Simulation summary

We ran r2SCAN meta-GGA on Si substituting for Mo at the Σ5 (310)[001] symmetric tilt grain boundary in bcc Mo (one Si atom per 0.31 nm² of boundary, pulled along its normal at 0 K with the lateral lattice held, 52-site bicrystal 5.2 Å across at its narrowest with boundaries 13 Å apart) and found that its mean lateral stress (at the highest normal stress, tension positive) is 16.5 GPa and its shear stress on the boundary plane (at the highest normal stress) is 0.0 GPa.
We ran r2SCAN meta-GGA on interstitial B at the Σ7 (321)[-111] symmetric tilt grain boundary in bcc W (one B atom per 0.38 nm² of boundary, pulled along its normal at 0 K with the lateral lattice held, 60-site bicrystal 5.5 Å across at its narrowest with boundaries 13 Å apart) and found that its mean lateral stress (at the highest normal stress, tension positive) is 22.9 GPa and its shear stress on the boundary plane (at the highest normal stress) is 0.0 GPa.
We ran r2SCAN meta-GGA on Hg substituting for Al at the Σ7 (321)[-111] symmetric tilt grain boundary in fcc Al (GB coverage: 1 Hg/(0.30 nm²), loading: tension along the GB normal, T: 0 K, lateral lattice: fixed, bicrystal: 52 sites, min. width: 4.9 Å, GB spacing: 14 Å) (remark: a rearranged structure's, as its atoms slid first) and found that its mean lateral stress (at the highest normal stress, tension positive) is 4.7 GPa and its shear stress on the boundary plane (at the highest normal stress) is 0.0 GPa.